DFT results

Ga2AlVO6 (space group C2/c) / r2SCAN+U / compression modulus: 197 GPa
Eu(H<sub>2</sub>SO<sub>4</sub>)<sub>2</sub>(HSO<sub>4</sub>)<sub>2</sub> (space group P-1) / r2SCAN+rVV10 shifted to the HSE06 gap / refractive index in the long-wavelength limit: 1.54 / clamped-ion dielectric permittivity ε(∞): 2.38 / real refractive index (589 nm): 1.55 / static electronic birefringence: 0.052 / birefringence at 589 nm: 0.053 / V<sub>d</sub>: 73
Sr<sub>2</sub>Ag<sub>2</sub>RuO<sub>6</sub> (space group C2/m) / r2SCAN / net spin moment: 0.2 Bohr magnetons per atom
NiGeAsO<sub>6</sub> (space group P-31c) / r2SCAN+U / volume per atom: 10 Å^3/atom
Y2PdAs2 (space group P63mc) / r2SCAN / intraband plasma frequency: 1.37 eV / root-mean-square Fermi velocity: 3.40 ×10⁵ m/s / ρ·λ: 106 ×10⁻¹⁶ Ω m² / ω<sub>p</sub>,min: 1.04 eV / max. plasma freq.: 1.50 eV / electrical resistivity times electron mean free path (ρ·λ) for transport along the best axis: 100 ×10⁻¹⁶ Ω m²
La<sub>2</sub>MnAl<sub>3</sub> (space group R-3m) / r2SCAN / colour parameter L*: 82 / color coordinate a*: 1 / b* (CIELAB color): 1 / C* (CIELAB color): 1
ScTaAl<sub>2</sub> (space group Pmmm) / r2SCAN / intraband plasma frequency: 4.02 eV / root-mean-square Fermi velocity: 4.62 ×10⁵ m/s / ρ·λ: 15.3 ×10⁻¹⁶ Ω m² / ω<sub>p</sub>,min: 3.85 eV / max. plasma freq.: 4.24 eV / electrical resistivity times electron mean free path (ρ·λ) for transport along the best axis: 15.0 ×10⁻¹⁶ Ω m²
Cs<sub>4</sub>SnSiSe<sub>6</sub> (space group Cm) / HSE06 / calculated smallest direct band-gap energy E<sub>g</sub>,dir: 2.78 eV / calculated E<sub>g</sub>^SOC: 2.77 eV / calculated direct band gap with SOC: 2.77 eV
NbCr<sub>2</sub>P (space group Cmcm) / r2SCAN / real permittivity ε′ at 633 nm: 4.5 / ε″(633 nm): 25
Mg<sub>3</sub>FeO<sub>6</sub> (space group R-3) / r2SCAN+U / calculated full band gap of the gapped spin channel: 2.04 eV
Rb<sub>3</sub>NaTh<sub>2</sub>S<sub>6</sub> (space group C2/m) / r2SCAN+rVV10 / mean Rb Bader volume: 28.1 Å3 / mean Na Bader volume: 10.0 Å3 / mean Th Bader volume: 21.1 Å3 / mean S Bader volume: 35.6 Å3
C<sub>12</sub>H<sub>21</sub>NO (space group P-1) / r2SCAN+rVV10 / carbon 2p occupation number per atom: 3.0 / C 2p-band center vs. VBM (occupied states): -3.99 eV / hydrogen 1s occupation number per atom: 0.7 / H 1s-band center vs. VBM (occupied states): -4.44 eV / oxygen 2p occupation number per atom: 4.8 / O 2p-band center vs. VBM (occupied states): -2.80 eV
PbInAlCl6 (space group P312) / r2SCAN+rVV10 / VB1–VB2 splitting: 0.85 eV
CsCeCrO<sub>4</sub> (space group Imma) / r2SCAN+U / distance between the nearest chromium and oxygen atoms: 2.06 Å / distance between the nearest cerium and oxygen atoms: 2.27 Å / distance between the nearest cesium and oxygen atoms: 2.60 Å
Lu<sub>4</sub>Ni<sub>13</sub>C<sub>4</sub> (space group Cmmm) / r2SCAN / colour parameter L*: 77 / color coordinate a*: 1 / b* (CIELAB color): 4 / C* (CIELAB color): 4
FeCrO<sub>2</sub>F<sub>2</sub> (space group Pmm2) / r2SCAN+U+rVV10 / distance between the nearest chromium and fluorine atoms: 1.95 Å / distance between the nearest iron and fluorine atoms: 1.96 Å / distance between the nearest chromium and oxygen atoms: 1.97 Å / distance between the nearest iron and oxygen atoms: 1.99 Å
Ba<sub>2</sub>NiCoN<sub>2</sub> (space group Pmmm) / r2SCAN / net spin moment: 0.0 Bohr magnetons per atom
ZrTa<sub>5</sub> (space group Cmmm) / r2SCAN / colour parameter L*: 71 / color coordinate a*: 17 / b* (CIELAB color): 3 / C* (CIELAB color): 18
In<sub>2</sub>VF<sub>6</sub> (space group P2<sub>1</sub>/c) / r2SCAN+U shifted to the HSE06 gap / refractive index in the long-wavelength limit: 2.49 / clamped-ion dielectric permittivity ε(∞): 6.22 / real refractive index (589 nm): 1.58 / static electronic birefringence: 1.601 / birefringence at 589 nm: 1.069 / lowest photon energy with direct absorption coefficient α<sub>dir</sub> ≥ 1 μm⁻¹: 1.03 eV
SrCe<sub>3</sub>V<sub>4</sub>O<sub>16</sub> (space group P-4m2) / HSE06 / calculated band-gap energy: 0.0 eV
LiInSeS (space group I2<sub>1</sub>2<sub>1</sub>2<sub>1</sub>) / r2SCAN / m<sub>h</sub>* along a: 1.0 mₑ / effective hole mass parallel to b: 1.1 mₑ / m<sub>h</sub>* (∥ c): 1.2 mₑ
Cs<sub>2</sub>PbCl<sub>4</sub> (space group I4/mmm) / r2SCAN+rVV10 / cesium 5p occupation number per atom: 6.0 / Cs 5p-band center vs. VBM (occupied states): -7.75 eV / lead 6s occupation number per atom: 1.9 / Pb 6s-band center vs. VBM (occupied states): -6.45 eV / lead 6p occupation number per atom: 1.3 / chlorine 3p occupation number per atom: 5.6
HfS2 (space group Fd-3m) / r2SCAN / mean net atomic charge of Hf from Bader analysis: 2.25 e / mean net atomic charge of S from Bader analysis: -1.13 e
La<sub>2</sub>FePt<sub>3</sub>As<sub>4</sub> (space group P-4m2) / r2SCAN / formation energy per atom: -0.9 eV/atom
Ba<sub>3</sub>LaNb<sub>3</sub>O<sub>12</sub> (space group R3m) / r2SCAN / bandgap pressure coefficient α<sub>P</sub>: 14.9 meV/GPa / calculated band gap volume deformation potential: -1.90 eV / calculated rate of change of the minimum vertical gap with the natural logarithm of volume: -1.90 eV / incompressibility K: 127 GPa
Sc<sub>2</sub>CoNi (space group P4/mmm) / r2SCAN / scandium 3d occupation number per atom: 2.0 / centre of gravity of the occupied Sc 3d states with respect to the Fermi energy: -2.01 eV / cobalt 3d occupation number per atom: 7.9 / centre of gravity of the occupied Co 3d states with respect to the Fermi energy: -1.94 eV / nickel 3d occupation number per atom: 8.9 / centre of gravity of the occupied Ni 3d states with respect to the Fermi energy: -2.11 eV
YMg<sub>14</sub>Ga (space group Amm2) / r2SCAN / compression modulus: 42 GPa
CaFeRuSi<sub>2</sub> (space group I-4m2) / r2SCAN / ρ × λ (worst axis): 24.1 ×10⁻¹⁶ Ω m² / transport spin polarization P<sub>t</sub>: 31 %
Mg<sub>2</sub>CoNpO<sub>6</sub> (space group R3) / r2SCAN+U / volume per atom: 11 Å^3/atom
Fr<sub>2</sub>AgBr<sub>4</sub> (space group I4/mmm) / r2SCAN+rVV10 / R(450 nm): 5 % / R(550 nm): 6 % / R(633 nm): 9 % / R(650 nm): 8 %
Ti6TaIr5 (space group Immm), 193Ir Mössbauer spectrum / r2SCAN / average isomer shift relative to Ir metal: 1.39 mm/s
C<sub>9</sub>H<sub>12</sub>N<sub>2</sub>O<sub>5</sub> (space group P2<sub>1</sub>) / r2SCAN+rVV10 / conduction-band effective mass along b: 12 mₑ / electron effective mass at 17° from the normal to the bc plane: 19 mₑ / electron mass 17° off the c-axis: 31 mₑ